When Ta-doped Σ13 (31-40)[0001] symmetric tilt grain boundary in hcp Ru (area per solute atom of 0.83 nm²) is calculated with r²SCAN (remark: not checked against measurements; the host has moments that may be an artifact), the E_seg^FS (substitutional site in bulk Ru → most stable site on either fracture surface, negative = bound) is -0.46 eV.